intermetallic Sc3Ni2PdGa3 (P-62m) / r2SCAN (remark: metallic, and in good metals electrons carry most of the heat) / ratio of bulk modulus to shear modulus 2.52 / P-wave velocity V_P 5.30 km s⁻¹ / transverse elastic wave velocity v_t 2.70 km s⁻¹ / mean sound speed 3.03 km s⁻¹ / Debye characteristic temperature 357 K / glass limit of κ_lat 0.94 W m-1 K-1